Computed values

* ZrTi2VC4 (Pmmm), Mn atom occupying a vanadium lattice site, 1 in 4: revTPSS density of states N(E) averaged over approximately EF ± 0.4 eV 0.292 states/eV per atom, spin polarization ratio near the Fermi energy -3.65 %, net spin magnetisation per cell 2.366 μ_B, largest single-site spin moment (m_max) 2.444 μ_B
* nickeline (NiAs) (P63/mmc): DFT (PBE) density of states N(E) averaged over approximately EF ± 0.4 eV 0.567 states/eV per atom
* V3Cr (Fm-3m): BLYP density of states N(E) averaged over approximately EF ± 0.4 eV 1.375 states/eV per atom
* Si5C4Ge (Cm), P substituting for Si (next to 3 C), 1 in 15: DFT (PBE) density of states N(E) averaged over approximately EF ± 0.4 eV 0.103 states/eV per atom
* MgNiH2 (P4/mmm), Mn atom occupying a Mg lattice site, under +1% of biaxial strain in the (001) plane (on the ordered crystal's own axes), 1 in 8: DFT (PBEsol) density of states N(E) averaged over approximately EF ± 0.4 eV 0.186 states/eV per atom, spin polarization ratio near the Fermi energy -12.56 %, largest single-site spin moment (m_max) 3.393 μ_B
* Si3CGe2 (P3m1), neutral Si-on-C antisite defect, 24-atom cell: DFT (PBE) density of states N(E) averaged over approximately EF ± 0.4 eV 0.113 states/eV per atom
* PtPdSi (F-43m): DFT (r2SCAN) (remark: doubtful) density of states N(E) averaged over approximately EF ± 0.4 eV 0.361 states/eV per atom
* Bi2P2Te3 (C2/m): DFT (PBE) density of states N(E) averaged over approximately EF ± 0.4 eV 0.326 states/eV per atom
* NbMo3CN3 (P3m1), neutral Nb-on-Mo antisite defect (site 1 of 3), 32-atom cell: rev-vdW-DF2 (remark: doubtful: the average over energy may be far from the value at the Fermi level itself, and can even change the other way) density of states N(E) averaged over approximately EF ± 0.4 eV 0.346 states/eV per atom
* YAgMg (P31m), neutral Mg-on-Ag antisite defect, 27-atom cell: DFT (r2SCAN) density of states N(E) averaged over approximately EF ± 0.4 eV 0.824 states/eV per atom
* Ru2ClBr5 (Amm2), S substituting for Br (site 3 of 3), 20% S: rev-vdW-DF2 density of states N(E) averaged over approximately EF ± 0.4 eV 0.677 states/eV per atom
* PdNi3Ge2Si2 (Pm): rSCAN density of states N(E) averaged over approximately EF ± 0.4 eV 0.296 states/eV per atom